First-principles data

V2CrFe (space group P4/mmm) | r²SCAN | absorptive part of the interband relative permittivity at 0.5 eV: 32 | absorptive part of the interband relative permittivity at 0.75 eV: 36 | absorptive part of the interband relative permittivity at 1 eV: 33 | absorptive part of the interband relative permittivity at 1.25 eV: 28 | absorptive part of the interband relative permittivity at 1.5 eV: 25 | absorptive part of the interband relative permittivity at 2 eV: 26
Mg4Rh3Cu (space group I4/mmm) | r²SCAN | absorptive part of the interband relative permittivity at 3 eV: 8.6 | absorptive part of the interband relative permittivity at 5 eV: 5.0
Sc2RhAl (space group P4/mmm) | r²SCAN | absorptive part of the interband relative permittivity at 3 eV: 11 | absorptive part of the interband relative permittivity at 5 eV: 10
V4W (space group R-3m) | r²SCAN | absorptive part of the interband relative permittivity at 0.5 eV: 117 | absorptive part of the interband relative permittivity at 0.75 eV: 33 | absorptive part of the interband relative permittivity at 1 eV: 19 | absorptive part of the interband relative permittivity at 1.25 eV: 18 | absorptive part of the interband relative permittivity at 1.5 eV: 20 | absorptive part of the interband relative permittivity at 2 eV: 23
HfTi2Si2 (space group P4/mbm) | r²SCAN | absorptive part of the interband relative permittivity at 3 eV: 15 | absorptive part of the interband relative permittivity at 5 eV: 9.7
Y6CN2S2 (space group C2/m) | r²SCAN | absorptive part of the interband relative permittivity at 0.5 eV: 24 | absorptive part of the interband relative permittivity at 0.75 eV: 12 | absorptive part of the interband relative permittivity at 1 eV: 11 | absorptive part of the interband relative permittivity at 1.25 eV: 10 | absorptive part of the interband relative permittivity at 1.5 eV: 8.0 | absorptive part of the interband relative permittivity at 2 eV: 7.4
MgTa6C3S6 (space group C2/m) | r²SCAN | absorptive part of the interband relative permittivity at 0.5 eV: 16 | absorptive part of the interband relative permittivity at 0.75 eV: 13 | absorptive part of the interband relative permittivity at 1 eV: 10 | absorptive part of the interband relative permittivity at 1.25 eV: 3.9 | absorptive part of the interband relative permittivity at 1.5 eV: 2.3 | absorptive part of the interband relative permittivity at 2 eV: 3.2
Mg2Rh3As (space group R-3m) | r²SCAN | absorptive part of the interband relative permittivity at 0.5 eV: 77 | absorptive part of the interband relative permittivity at 0.75 eV: 50 | absorptive part of the interband relative permittivity at 1 eV: 31 | absorptive part of the interband relative permittivity at 1.25 eV: 26 | absorptive part of the interband relative permittivity at 1.5 eV: 28 | absorptive part of the interband relative permittivity at 2 eV: 25
MnFe2Zn (space group P4/mmm) | r²SCAN | absorptive part of the interband relative permittivity at 0.5 eV: 32 | absorptive part of the interband relative permittivity at 0.75 eV: 33 | absorptive part of the interband relative permittivity at 1 eV: 24 | absorptive part of the interband relative permittivity at 1.25 eV: 24 | absorptive part of the interband relative permittivity at 1.5 eV: 19 | absorptive part of the interband relative permittivity at 2 eV: 17
Hf2TiAgN (space group P4/mmm) | r²SCAN | absorptive part of the interband relative permittivity at 0.5 eV: 12 | absorptive part of the interband relative permittivity at 0.75 eV: 16 | absorptive part of the interband relative permittivity at 1 eV: 22 | absorptive part of the interband relative permittivity at 1.25 eV: 25 | absorptive part of the interband relative permittivity at 1.5 eV: 26 | absorptive part of the interband relative permittivity at 2 eV: 19
LuAg4 (space group I4/m) | r²SCAN | absorptive part of the interband relative permittivity at 0.5 eV: 15 | absorptive part of the interband relative permittivity at 0.75 eV: 10 | absorptive part of the interband relative permittivity at 1 eV: 11 | absorptive part of the interband relative permittivity at 1.25 eV: 28 | absorptive part of the interband relative permittivity at 1.5 eV: 43 | absorptive part of the interband relative permittivity at 2 eV: 23
SrNi4Sb12 (space group Im-3) | r²SCAN | absorptive part of the interband relative permittivity at 0.5 eV: 80 | absorptive part of the interband relative permittivity at 0.75 eV: 44 | absorptive part of the interband relative permittivity at 1 eV: 30 | absorptive part of the interband relative permittivity at 1.25 eV: 34 | absorptive part of the interband relative permittivity at 1.5 eV: 31 | absorptive part of the interband relative permittivity at 2 eV: 25
Pd4Au3Sn (space group I4/mmm) | r²SCAN | absorptive part of the interband relative permittivity at 0.5 eV: 54 | absorptive part of the interband relative permittivity at 0.75 eV: 36 | absorptive part of the interband relative permittivity at 1 eV: 36 | absorptive part of the interband relative permittivity at 1.25 eV: 29 | absorptive part of the interband relative permittivity at 1.5 eV: 20 | absorptive part of the interband relative permittivity at 2 eV: 17
ScGe (space group Cmcm) | r²SCAN | absorptive part of the interband relative permittivity at 3 eV: 12 | absorptive part of the interband relative permittivity at 5 eV: 12
SrCa2ZnN (space group P4/mmm) | r2SCAN+rVV10 | absorptive part of the interband relative permittivity at 0.5 eV: 8.7 | absorptive part of the interband relative permittivity at 0.75 eV: 30 | absorptive part of the interband relative permittivity at 1 eV: 29 | absorptive part of the interband relative permittivity at 1.25 eV: 13 | absorptive part of the interband relative permittivity at 1.5 eV: 8.2 | absorptive part of the interband relative permittivity at 2 eV: 4.5
HfNb2Sb (space group Cmcm) | r²SCAN | absorptive part of the interband relative permittivity at 0.5 eV: 73 | absorptive part of the interband relative permittivity at 0.75 eV: 46 | absorptive part of the interband relative permittivity at 1 eV: 37 | absorptive part of the interband relative permittivity at 1.25 eV: 32 | absorptive part of the interband relative permittivity at 1.5 eV: 28 | absorptive part of the interband relative permittivity at 2 eV: 21
Sn4Se3S2 (space group C2/m) | r2SCAN+rVV10 | absorptive part of the interband relative permittivity at 3 eV: 17 | absorptive part of the interband relative permittivity at 5 eV: 7.5
NiRhSn (space group P4/nmm) | r²SCAN | absorptive part of the interband relative permittivity at 0.5 eV: 47 | absorptive part of the interband relative permittivity at 0.75 eV: 41 | absorptive part of the interband relative permittivity at 1 eV: 26 | absorptive part of the interband relative permittivity at 1.25 eV: 19 | absorptive part of the interband relative permittivity at 1.5 eV: 21 | absorptive part of the interband relative permittivity at 2 eV: 20
CaGdNi2P2 (space group P63/mmc) | r²SCAN | absorptive part of the interband relative permittivity at 3 eV: 5.0 | absorptive part of the interband relative permittivity at 5 eV: 7.7
Y8SbTe4Se3 (space group R-3m) | r2SCAN+rVV10 | absorptive part of the interband relative permittivity at 0.5 eV: 44 | absorptive part of the interband relative permittivity at 0.75 eV: 15 | absorptive part of the interband relative permittivity at 1 eV: 11 | absorptive part of the interband relative permittivity at 1.25 eV: 17 | absorptive part of the interband relative permittivity at 1.5 eV: 11 | absorptive part of the interband relative permittivity at 2 eV: 5.6
Ca7Pd2Au2 (space group Imm2) | r²SCAN | absorptive part of the interband relative permittivity at 0.5 eV: 62 | absorptive part of the interband relative permittivity at 0.75 eV: 42 | absorptive part of the interband relative permittivity at 1 eV: 33 | absorptive part of the interband relative permittivity at 1.25 eV: 28 | absorptive part of the interband relative permittivity at 1.5 eV: 23 | absorptive part of the interband relative permittivity at 2 eV: 8.3
SrMg4Au (space group Pmma) | r²SCAN | absorptive part of the interband relative permittivity at 0.5 eV: 82 | absorptive part of the interband relative permittivity at 0.75 eV: 44 | absorptive part of the interband relative permittivity at 1 eV: 30 | absorptive part of the interband relative permittivity at 1.25 eV: 27 | absorptive part of the interband relative permittivity at 1.5 eV: 25 | absorptive part of the interband relative permittivity at 2 eV: 15
NbMnRuZn (space group F-43m) | r²SCAN | absorptive part of the interband relative permittivity at 0.5 eV: 39 | absorptive part of the interband relative permittivity at 0.75 eV: 41 | absorptive part of the interband relative permittivity at 1 eV: 45 | absorptive part of the interband relative permittivity at 1.25 eV: 35 | absorptive part of the interband relative permittivity at 1.5 eV: 24 | absorptive part of the interband relative permittivity at 2 eV: 35
SrPt3As (space group I4mm) | r²SCAN | absorptive part of the interband relative permittivity at 3 eV: 13 | absorptive part of the interband relative permittivity at 5 eV: 5.4